## AlCl adsorbed on bare Cu(111), coverage 1.14 per nm², intact
vdW-DF2 results
shortest bond from adsorbate Al to surface Cu: 2.46 Å